DFT results

Y<sub>9</sub>Sc<sub>2</sub>InN<sub>12</sub> (space group C2/m), uniaxial [001] strain of +3%, laterally clamped by GGA-PBE (remark: doubtful) => electron band mass 0.26 m_0
KF (space group Fm-3m), -2% axial strain in the [001] direction by r2SCAN+D3(BJ)-ATM => electron band mass 0.54 m_0
W<sub>2</sub>Mo<sub>2</sub>S<sub>3</sub>Te<sub>5</sub> (space group Pm), +0.75% axial strain in the [100] direction by r2SCAN+D3(BJ) => electron band mass 0.65 m_0
HfZrTi<sub>2</sub>O<sub>8</sub> (space group Pmmm), +2% biaxial strain parallel to (001) by r2SCAN meta-GGA (remark: doubtful) => electron band mass 1.08 m_0
K<sub>3</sub>Cl<sub>2</sub>I (space group P-6m2), external pressure of 2 GPa by GGA-PBE => electron band mass 0.42 m_0
MgZnW<sub>2</sub>O<sub>8</sub> (space group P2) by GGA-PBEsol => electron band mass 1.63 m_0
ScNbO<sub>4</sub> (space group Cmmm), [100]–[001] shear strain: +2.4% by SCAN => electron band mass 0.87 m_0
SnZnO<sub>2</sub> (space group P4mm), external pressure of 1.5 GPa by PBE+D3(BJ) => electron band mass 0.47 m_0
HfSnO<sub>4</sub> (space group P-3m1) by r2SCAN+rVV10 => electron band mass 0.44 m_0
In<sub>3</sub>PAs<sub>2</sub> (space group Pmm2) by r2SCAN+D3(BJ) => electron band mass 0.03 m_0
RbCuO (space group I4/mmm) by mBJ => electron band mass 0.55 m_0
ScPb<sub>2</sub>NbO<sub>6</sub> (space group Pmm2) by AM05 (remark: doubtful) => electron band mass 0.93 m_0
Cu<sub>4</sub>ICl<sub>3</sub> (space group P-43m), -3% biaxial strain parallel to (111) by GLLB-SC => electron band mass 0.27 m_0
Sn3SiO8 (space group P2), +2% uniaxial strain along [100] by GGA-PBE => electron band mass 0.20 m_0
SiWO<sub>5</sub> (space group I4mm) by GGA-PBEsol (remark: doubtful) => electron band mass 1.06 m_0
cubic pyrochlore Ca<sub>2</sub>Ta<sub>2</sub>O<sub>7</sub> by revPBE => electron band mass 0.71 m_0
In<sub>6</sub>P<sub>4</sub>SbAs (space group Cm) by GGA-PBE (remark: doubtful: the gap is so narrow that the bands may be inverted) => electron band mass 0.03 m_0
ζ-Nb<sub>2</sub>O<sub>5</sub> by GGA-PBE => electron band mass 1.23 m_0; vs expt.: Nb2O5 (α): electron mass 4 m_e (oxygen-deficient, n-type, Seebeck effect)
Ge<sub>4</sub>SSe<sub>3</sub> (space group Cm) by r2SCAN+rVV10 => electron band mass 0.25 m_0
Ge<sub>3</sub>Si<sub>3</sub>N<sub>8</sub> (space group Imm2), +2.25% biaxial strain parallel to (100), zero out-of-plane strain by r2SCAN meta-GGA => electron band mass 0.38 m_0
TiWO5 (space group I4mm) by r2SCAN meta-GGA (remark: doubtful) => electron band mass 0.41 m_0
Mo<sub>2</sub>Se<sub>3</sub>Te (space group P-6m2), P3m1 atomic arrangement with 15% mixed pairs by PBE+D3(BJ) (remark: doubtful: the gap is so narrow that the bands may be inverted) => electron band mass 0.65 m_0
SnGeC<sub>2</sub> (space group Cm), -0.5% biaxial strain parallel to (001) by GGA-PBEsol (remark: doubtful) => electron band mass 0.34 m_0
Pb<sub>3</sub>SnTi<sub>2</sub>O<sub>9</sub> (space group Cm), -0.5% axial strain in the [010] direction by r2SCAN+SOC (remark: doubtful: the cell isn't fully relaxed) => electron band mass 1.62 m_0
Y6ScInN8 (space group P2/m) by GGA-PBEsol => electron band mass 0.21 m_0
La<sub>2</sub>GeSiO<sub>7</sub> (space group Cm), same cell size and shape as In<sub>2</sub>GeSiO<sub>7</sub> by r2SCAN meta-GGA (remark: doubtful) => electron band mass 2.24 m_0
HfZrO<sub>4</sub> (space group P-4m2), +2% axial strain in the [001] direction by GGA-PBEsol => electron band mass 0.88 m_0
W4S3Se4Te (space group Cm), +0.8% uniaxial strain along [010] by GFN1-xTB (tight binding) (remark: doubtful: it relaxed to a cell whose proportions differ from the given one's by over 8%) => electron band mass 0.66 m_0
Ga<sub>3</sub>Al<sub>3</sub>NAs<sub>5</sub> (space group Pmm2), +0.8% biaxial strain parallel to (001) by GGA-PBE => electron band mass 0.19 m_0
RbYCdN<sub>2</sub> (space group P222) by GGA-PBEsol => electron band mass 0.29 m_0
Sb<sub>2</sub>Hf<sub>2</sub>O<sub>7</sub> (space group Fd-3m) by RPBE => electron band mass 0.49 m_0
orthorhombic Na2CrO4 (space group Cmcm) by optB88-vdW (remark: doubtful) => electron band mass 4.36 m_0